r2SCAN gives neutral N$_{\mathrm{i}}$ in Hf$_{5}$CrN$_{6}$ in No. 10 (24-site supercell, all Δμ = 0 relative to the elemental phases) (remark: doubtful) a defect formation energy of 1.98 eV.
HSE06 gives neutral V$_{\mathrm{Pd}}$ (site 3 of 4) in Hf$_{2}$Pd$_{9}$Bi in No. 123 (24-site supercell, all Δμ = 0 relative to the elemental phases) (remark: doubtful: it includes the strain energy of another functional's geometry) a defect formation energy of 2.51 eV.
r2SCAN gives neutral P$_{\mathrm{N}}$ (site 3 of 4) in CaP$_{2}$N$_{4}$ in No. 9 (28-site supercell, all Δμ = 0 relative to the elemental phases) a defect formation energy of 4.25 eV.
r2SCAN gives a neutral P interstitial in ScNi2P2 in P-3m1 (30-atom cell, from the pure elements) a defect formation energy of 1.65 eV.
HSE06 predicts that a neutral Rh vacancy (10-fold site) in CuRh2Sn2 in Pmma (30-atom cell, from the pure elements) (remark: doubtful: it includes the strain energy of another functional's geometry) has a defect formation energy of 1.36 eV.
TM predicts that neutral O$_{\mathrm{i}}$ in Fr$_{2}$AgSbCl$_{6}$ in No. 225 (30-site supercell, all Δμ = 0 relative to the elemental phases) (remark: doubtful: it includes the strain energy of another functional's geometry) has a defect formation energy of 2.29 eV.
HSE06 predicts that a neutral Mo-on-Ta antisite (site 1 of 2) in Ta3Mo5 in Cmmm (32-atom cell, Mo-rich) (remark: doubtful: it includes the strain energy of another functional's geometry) has a defect formation energy of -0.12 eV.
HSE06 gives neutral V$_{\mathrm{O}}$ (3-fold site) in Sr$_{2}$Fe$_{3}$O$_{3}$S$_{2}$ in No. 55 (40-site supercell, all Δμ = 0 relative to the elemental phases) (remark: doubtful: it includes the strain energy of another functional's geometry) a defect formation energy of 3.88 eV.
vdW-DF-cx predicts that neutral Al$_{\mathrm{Ga}}$ in ordered Ga$_{0.125}$Al$_{0.875}$P in No. 156 (64-site supercell, all Δμ = 0 relative to the elemental phases) (remark: doubtful: it includes the strain energy of another functional's geometry) has a defect formation energy of -0.46 eV.
r2SCAN gives neutral O$_{\mathrm{i}}$ in NiAl (nickel monoaluminide) in No. 141 (in the nickel-rich limit, using a cell of 36 atoms) a defect formation energy of -0.58 eV.
BEEF-vdW predicts that neutral In$_{\mathrm{Au}}$ (site 1 of 5) in Au$_{12}$CuIn$_{3}$ in No. 123 (32-site supercell, all Δμ = 0 relative to the elemental phases) (remark: doubtful: it includes the strain energy of another functional's geometry) has a defect formation energy of -0.03 eV.
N12 gives neutral V$_{\mathrm{Zn}}$ (site 3 of 4) in Zn$_{7}$Ga$_{3}$ in No. 2 (in the gallium-rich limit, using a cell of 30 atoms) (remark: doubtful: it includes the strain energy of another functional's geometry) a defect formation energy of 0.65 eV.
r²SCAN+SOC gives neutral V$_{\mathrm{Al}}$ (site 2 of 4) in Ca$_{3}$LaAl$_{8}$ in No. 160 (48-site supercell, all Δμ = 0 relative to the elemental phases) a defect formation energy of 1.49 eV.
LDA gives neutral V$_{\mathrm{Mg}}$ (4-fold site) in Mg$_{2}$PdO$_{4}$ in No. 74 (56-site supercell, all Δμ = 0 relative to the elemental phases) (remark: doubtful: it includes the strain energy of another functional's geometry) a defect formation energy of 8.35 eV.
HSE06 gives neutral V$_{\mathrm{Ag}}$ in Mg$_{6}$Ag$_{2}$Ga in No. 164 (36-site supercell, all Δμ = 0 relative to the elemental phases) (remark: doubtful: it includes the strain energy of another functional's geometry) a defect formation energy of 0.87 eV.
HSE06 gives neutral V$_{\mathrm{P}}$ (next to 4 Al) in InAl$_{2}$N$_{2}$P in No. 8 (36-site supercell, all Δμ = 0 relative to the elemental phases) (remark: doubtful: it includes the strain energy of another functional's geometry) a defect formation energy of 3.44 eV.